According to HSE06, IrPt [R-3m] (remark: doubtful: it includes the strain energy of another functional's geometry) has a formation energy of 0.11 eV per atom. At the r2SCAN level, O6PbRaTe [P312] shows a formation energy of -1.62 eV per atom. According to PBEsol, Be3Zn3S4Te2 [P3m1] has a formation energy of -0.68 eV per atom. According to r2SCAN+SOC, ordered LaInTe0.5Se1.5 [Pm] has a formation energy of -1.52 eV per atom. According to mBEEF, Ca4PBiBr2 [P2/m] has a formation energy of -1.56 eV per atom. At the TM level, HfV3CN3 [Amm2] (remark: doubtful: it includes the strain energy of another functional's geometry) shows a formation energy of -1.13 eV per atom. According to LDA, ordered In0.25Ga0.5Al0.25Sb [Amm2] (remark: doubtful: it includes the strain energy of another functional's geometry) has a formation energy of -0.11 eV per atom. At the PBEsol level, AlAs2BGaInSb2 [Pm] shows a formation energy of 0.04 eV per atom. At the PET-OMAD-S (machine-learned potential) level, Br6CaSbTl [P312] shows a formation energy of -1.26 eV per atom. At the PBEsol level, In2N4SnZn [I-4] shows a formation energy of -0.01 eV per atom. At the PBEsol level, zinc gallate spinel shows a formation energy of -1.86 eV per atom. At the PBEsol level, CuMo2Pt [Pmm2] shows a formation energy of -0.07 eV per atom. At the PBEsol level, InZn2 [C2/m] shows a formation energy of 0.11 eV per atom. According to HSE06, NbTi2Zn [I4/mmm] (remark: doubtful: it includes the strain energy of another functional's geometry) has a formation energy of -0.04 eV per atom. At the PBEsol level, CaMg3 [P6_3/mmc] shows a formation energy of -0.06 eV per atom. At the rev-vdW-DF2 level, ordered Mg0.5Cd0.25Zn0.25O [I-42m] shows a formation energy of -2.09 eV per atom.